Computed values

Formula; Space group; Method; Cell parameter a [Å]; Lattice parameter c [Å]; D_calc [g/cc]; ⟨d_NN⟩ [Å]
barium niobium oxide (Ba₄Nb₂O₉); P6₃/m, #176; r2SCAN meta-GGA; 6.089; 16.55; 5.494; 2.155